Calculated properties

When interstitial Al in wurtzite GaN (space group P63mc) (charge +3, no free-carrier scattering, 1e20 defects/cm³) is calculated with PBEsol (partly with r2SCAN force constants) + T-matrix and Boltzmann transport (remark: the same calculation in r2SCAN missed its lab check on dopants that give free carriers; the defect's scattering is probably a little low), the mean phonon-defect scattering rate τ⁻¹ at a frequency of 1 THz is 0.33 ns⁻¹, the mean phonon-defect scattering rate τ⁻¹ at a frequency of 1.5 THz is 2.1 ns⁻¹, the mean phonon-defect scattering rate τ⁻¹ at a frequency of 2 THz is 10 ns⁻¹, the mean phonon-defect scattering rate τ⁻¹ at a frequency of 3 THz is 160 ns⁻¹, the mean phonon-defect scattering rate τ⁻¹ at a frequency of 4 THz is 130 ns⁻¹ and the mean phonon-defect scattering rate τ⁻¹ at a frequency of 6 THz is 140 ns⁻¹.
We ran r2SCAN + T-matrix and Boltzmann transport on Br substituting for C in 3C-SiC (+3 charge state, 1 × 10²⁰ defects per cm³, excluding phonon scattering by free carriers) (remark: this method missed its lab check on dopants that give free carriers; the defect's scattering is probably a little low) and found that its mean phonon-defect scattering rate τ⁻¹ at a frequency of 2 THz is 0.61 ns⁻¹, its mean phonon-defect scattering rate τ⁻¹ at a frequency of 3 THz is 5.0 ns⁻¹, its mean phonon-defect scattering rate τ⁻¹ at a frequency of 4 THz is 47 ns⁻¹, its mean phonon-defect scattering rate τ⁻¹ at a frequency of 6 THz is 190 ns⁻¹, its mean phonon-defect scattering rate τ⁻¹ at a frequency of 8 THz is 120 ns⁻¹ and its mean phonon-defect scattering rate τ⁻¹ at a frequency of 12 THz is 110 ns⁻¹.
When oxygen vacancies in GaInZnO4 (space group R3m) (ordered configuration, Ga1In3-coordinated O site, defect charge +2, 1×10²⁰ defects per cm³, scattering by free carriers not included) is calculated with PBEsol (partly with r2SCAN force constants) + T-matrix and Boltzmann transport (remark: the same calculation in r2SCAN missed its lab check on dopants that give free carriers; the defect's scattering is probably a little low; the real, disordered material conducts heat much less well; a lower structure may have been missed; this charge state may not be the stable one), the mean phonon-defect scattering rate τ⁻¹ at a frequency of 0.5 THz is 0.025 ns⁻¹, the mean phonon-defect scattering rate τ⁻¹ at a frequency of 1 THz is 0.42 ns⁻¹, the mean phonon-defect scattering rate τ⁻¹ at a frequency of 1.5 THz is 2.4 ns⁻¹, the mean phonon-defect scattering rate τ⁻¹ at a frequency of 2 THz is 27 ns⁻¹, the mean phonon-defect scattering rate τ⁻¹ at a frequency of 3 THz is 46 ns⁻¹ and the mean phonon-defect scattering rate τ⁻¹ at a frequency of 4 THz is 82 ns⁻¹.
We ran HSE06 (partly with r2SCAN force constants) + T-matrix and Boltzmann transport on Cu at a substitutional site in cubic diamond (C) (defect density 1e20 cm-3, -1 charge state, 2 unpaired spins, electron-phonon scattering not included) (remark: the same calculation in r2SCAN missed its lab check on dopants that give free carriers; leaves out scattering by the defect's spin or reorientation; rough, as its spin state depends on the k-points) and found that its mean phonon-defect scattering rate τ⁻¹ at a frequency of 4 THz is 4.3 ns⁻¹, its mean phonon-defect scattering rate τ⁻¹ at a frequency of 6 THz is 280 ns⁻¹, its mean phonon-defect scattering rate τ⁻¹ at a frequency of 8 THz is 500 ns⁻¹, its mean phonon-defect scattering rate τ⁻¹ at a frequency of 12 THz is 200 ns⁻¹, its mean phonon-defect scattering rate τ⁻¹ at a frequency of 16 THz is 150 ns⁻¹ and its mean phonon-defect scattering rate τ⁻¹ at a frequency of 24 THz is 120 ns⁻¹.
When interstitial B in zinc-blende AlAs (space group F-43m) (charge +1, no free-carrier scattering, 1e20 defects/cm³) is calculated with PBEsol (partly with r2SCAN force constants) + T-matrix and Boltzmann transport (remark: the same calculation in r2SCAN missed its lab check on dopants that give free carriers; the defect's scattering is probably a little low; from a small supercell, whose images affect the defect strongly; rough, as a distortion around the defect is nearly unstable; rough, as it relaxed to another structure than r2SCAN's; that move may be an artifact of one k-point), the mean phonon-defect scattering rate τ⁻¹ at a frequency of 0.5 THz is 0.054 ns⁻¹, the mean phonon-defect scattering rate τ⁻¹ at a frequency of 1 THz is 31 ns⁻¹, the mean phonon-defect scattering rate τ⁻¹ at a frequency of 1.5 THz is 7.0 ns⁻¹, the mean phonon-defect scattering rate τ⁻¹ at a frequency of 2 THz is 17 ns⁻¹, the mean phonon-defect scattering rate τ⁻¹ at a frequency of 3 THz is 88 ns⁻¹ and the mean phonon-defect scattering rate τ⁻¹ at a frequency of 4 THz is 77 ns⁻¹.
We ran r2SCAN + T-matrix and Boltzmann transport on Ga substituting for Ge in rutile GeO2 (space group P4_2/mnm) (-1 charge state, 1 × 10²⁰ defects per cm³, excluding phonon scattering by free carriers) (remark: this method missed its lab check on dopants that give free carriers; the defect's scattering is probably a little low) and found that its mean phonon-defect scattering rate τ⁻¹ at a frequency of 1.5 THz is 0.022 ns⁻¹, its mean phonon-defect scattering rate τ⁻¹ at a frequency of 2 THz is 0.068 ns⁻¹, its mean phonon-defect scattering rate τ⁻¹ at a frequency of 3 THz is 0.44 ns⁻¹, its mean phonon-defect scattering rate τ⁻¹ at a frequency of 4 THz is 3.5 ns⁻¹, its mean phonon-defect scattering rate τ⁻¹ at a frequency of 6 THz is 16 ns⁻¹ and its mean phonon-defect scattering rate τ⁻¹ at a frequency of 8 THz is 22 ns⁻¹.
We ran HSE06 (partly with r2SCAN force constants) + T-matrix and Boltzmann transport on the N interstitial in zincblende Ge0.5Si0.5 (space group F-43m) (ordered host, 1×10²⁰ defects per cm³ in charge state -1, excluding free-carrier scattering) (remark: the same calculation in r2SCAN missed its lab check on dopants that give free carriers; from a small supercell, whose images affect the defect strongly; the real, disordered material conducts heat much less well) and found that its mean phonon-defect scattering rate τ⁻¹ at a frequency of 0.5 THz is 0.025 ns⁻¹, its mean phonon-defect scattering rate τ⁻¹ at a frequency of 1 THz is 0.49 ns⁻¹, its mean phonon-defect scattering rate τ⁻¹ at a frequency of 1.5 THz is 3.9 ns⁻¹, its mean phonon-defect scattering rate τ⁻¹ at a frequency of 2 THz is 34 ns⁻¹, its mean phonon-defect scattering rate τ⁻¹ at a frequency of 3 THz is 76 ns⁻¹ and its mean phonon-defect scattering rate τ⁻¹ at a frequency of 4 THz is 57 ns⁻¹.
When Cr substituting for Ga in zincblende GaAs (space group F-43m) (defect density 1e20 cm-3, -1 charge state, 4 unpaired spins, electron-phonon scattering not included) is calculated with r2SCAN + T-matrix and Boltzmann transport (remark: this method missed its lab check on dopants that give free carriers; the defect's scattering is probably a little low; leaves out scattering by the defect's spin or reorientation; rough, as its electronic state depends on the k-points; sensitive to a small gap between the defect's levels), the mean phonon-defect scattering rate τ⁻¹ at a frequency of 0.5 THz is 2.2 ns⁻¹, the mean phonon-defect scattering rate τ⁻¹ at a frequency of 1 THz is 280 ns⁻¹, the mean phonon-defect scattering rate τ⁻¹ at a frequency of 1.5 THz is 130 ns⁻¹, the mean phonon-defect scattering rate τ⁻¹ at a frequency of 2 THz is 79 ns⁻¹, the mean phonon-defect scattering rate τ⁻¹ at a frequency of 3 THz is 51 ns⁻¹ and the mean phonon-defect scattering rate τ⁻¹ at a frequency of 4 THz is 8.3 ns⁻¹.
We ran r2SCAN + T-matrix and Boltzmann transport on Co at a substitutional site in diamond cubic Si (charge state q = 0, spin S = 1/2, defect density 1×10²⁰ cm⁻³) (remark: this method missed its lab check; leaves out scattering by the defect's spin or reorientation; rough, as its electronic state depends on the k-points) and found that its mean phonon-defect scattering rate τ⁻¹ at a frequency of 1 THz is 9.5 ns⁻¹, its mean phonon-defect scattering rate τ⁻¹ at a frequency of 1.5 THz is 290 ns⁻¹, its mean phonon-defect scattering rate τ⁻¹ at a frequency of 2 THz is 430 ns⁻¹, its mean phonon-defect scattering rate τ⁻¹ at a frequency of 3 THz is 100 ns⁻¹, its mean phonon-defect scattering rate τ⁻¹ at a frequency of 4 THz is 140 ns⁻¹ and its mean phonon-defect scattering rate τ⁻¹ at a frequency of 6 THz is 120 ns⁻¹.
When Co substituting for B in cubic BAs (defect density 1e20 cm-3, -1 charge state, 3 unpaired spins, electron-phonon scattering not included) is calculated with PBEsol (partly with r2SCAN force constants) + T-matrix and Boltzmann transport (remark: the same calculation in r2SCAN missed its lab check on dopants that give free carriers; leaves out scattering by the defect's spin or reorientation; from a small supercell, whose images affect the defect strongly), the mean phonon-defect scattering rate τ⁻¹ at a frequency of 1.5 THz is 0.39 ns⁻¹, the mean phonon-defect scattering rate τ⁻¹ at a frequency of 2 THz is 1.5 ns⁻¹, the mean phonon-defect scattering rate τ⁻¹ at a frequency of 3 THz is 37 ns⁻¹, the mean phonon-defect scattering rate τ⁻¹ at a frequency of 4 THz is 110 ns⁻¹, the mean phonon-defect scattering rate τ⁻¹ at a frequency of 6 THz is 52 ns⁻¹ and the mean phonon-defect scattering rate τ⁻¹ at a frequency of 8 THz is 30 ns⁻¹.
When Ag on Mg's site in MgO (space group Fm-3m) (charge -1, no free-carrier scattering, 1e20 defects/cm³) is calculated with HSE06 (partly with r2SCAN force constants) + T-matrix and Boltzmann transport (remark: the same calculation in r2SCAN missed its lab check on dopants that give free carriers; the defect's scattering is probably a little low), the mean phonon-defect scattering rate τ⁻¹ at a frequency of 2 THz is 3.1 ns⁻¹, the mean phonon-defect scattering rate τ⁻¹ at a frequency of 3 THz is 210 ns⁻¹, the mean phonon-defect scattering rate τ⁻¹ at a frequency of 4 THz is 100 ns⁻¹, the mean phonon-defect scattering rate τ⁻¹ at a frequency of 6 THz is 41 ns⁻¹, the mean phonon-defect scattering rate τ⁻¹ at a frequency of 8 THz is 87 ns⁻¹ and the mean phonon-defect scattering rate τ⁻¹ at a frequency of 12 THz is 180 ns⁻¹.
We ran r2SCAN + T-matrix and Boltzmann transport on N on P's site in zinc-blende InP (space group F-43m) (neutral, 1e20 defects/cm³) (remark: this method missed its lab check) and found that its mean phonon-defect scattering rate τ⁻¹ at a frequency of 0.5 THz is 0.0065 ns⁻¹, its mean phonon-defect scattering rate τ⁻¹ at a frequency of 1 THz is 0.25 ns⁻¹, its mean phonon-defect scattering rate τ⁻¹ at a frequency of 1.5 THz is 3.9 ns⁻¹, its mean phonon-defect scattering rate τ⁻¹ at a frequency of 2 THz is 30 ns⁻¹ and its mean phonon-defect scattering rate τ⁻¹ at a frequency of 3 THz is 82 ns⁻¹.
When Sb substituting for Ga in monoclinic Ga2O3 (1×10²⁰ defects per cm³ on octahedral gallium sites, each of charge +2, ignoring scattering by free electrons and holes) is calculated with HSE06 (partly with r2SCAN force constants) + T-matrix and Boltzmann transport (remark: the same calculation in r2SCAN missed its lab check on dopants that give free carriers; the defect's scattering is probably a little low), the mean phonon-defect scattering rate τ⁻¹ at a frequency of 1.5 THz is 1.1 ns⁻¹, the mean phonon-defect scattering rate τ⁻¹ at a frequency of 2 THz is 6.1 ns⁻¹, the mean phonon-defect scattering rate τ⁻¹ at a frequency of 3 THz is 29 ns⁻¹, the mean phonon-defect scattering rate τ⁻¹ at a frequency of 4 THz is 64 ns⁻¹ and the mean phonon-defect scattering rate τ⁻¹ at a frequency of 6 THz is 55 ns⁻¹.
When phosphorus vacancies in zincblende GaP (space group F-43m) (+1 charge state, 1 × 10²⁰ defects per cm³, excluding phonon scattering by free carriers) is calculated with r2SCAN + T-matrix and Boltzmann transport (remark: this method missed its lab check on dopants that give free carriers; the defect's scattering is probably a little low; a lower structure may have been missed; this charge state may not be the stable one; rough, as an atom is too loosely held to be harmonic), the mean phonon-defect scattering rate τ⁻¹ at a frequency of 0.5 THz is 0.50 ns⁻¹, the mean phonon-defect scattering rate τ⁻¹ at a frequency of 1 THz is 55 ns⁻¹, the mean phonon-defect scattering rate τ⁻¹ at a frequency of 1.5 THz is 130 ns⁻¹, the mean phonon-defect scattering rate τ⁻¹ at a frequency of 2 THz is 28 ns⁻¹ and the mean phonon-defect scattering rate τ⁻¹ at a frequency of 3 THz is 63 ns⁻¹.
We ran r2SCAN + T-matrix and Boltzmann transport on Li substituting for In in zincblende InAs (space group F-43m) (-2 charge state, 1 × 10²⁰ defects per cm³, excluding phonon scattering by free carriers) (remark: this method missed its lab check on dopants that give free carriers; the defect's scattering is probably a little low; the change in the bonds probably reaches beyond the atoms calculated; the host's gap nearly or wholly closes in this functional) and found that its mean phonon-defect scattering rate τ⁻¹ at a frequency of 0.5 THz is 0.22 ns⁻¹, its mean phonon-defect scattering rate τ⁻¹ at a frequency of 1 THz is 7.0 ns⁻¹, its mean phonon-defect scattering rate τ⁻¹ at a frequency of 1.5 THz is 44 ns⁻¹ and its mean phonon-defect scattering rate τ⁻¹ at a frequency of 2 THz is 73 ns⁻¹.
When H substituting for O in monoclinic ZrO2 (space group P2_1/c) (3-fold O site, q = +1, 1e20 cm⁻³ defects, no phonon-carrier scattering) is calculated with r2SCAN + T-matrix and Boltzmann transport (remark: this method missed its lab check on dopants that give free carriers; the defect's scattering is probably a little low; the host's anharmonic force constants fit less well than usual), the mean phonon-defect scattering rate τ⁻¹ at a frequency of 1.5 THz is 0.65 ns⁻¹, the mean phonon-defect scattering rate τ⁻¹ at a frequency of 2 THz is 2.1 ns⁻¹, the mean phonon-defect scattering rate τ⁻¹ at a frequency of 3 THz is 14 ns⁻¹, the mean phonon-defect scattering rate τ⁻¹ at a frequency of 4 THz is 39 ns⁻¹, the mean phonon-defect scattering rate τ⁻¹ at a frequency of 6 THz is 50 ns⁻¹ and the mean phonon-defect scattering rate τ⁻¹ at a frequency of 8 THz is 66 ns⁻¹.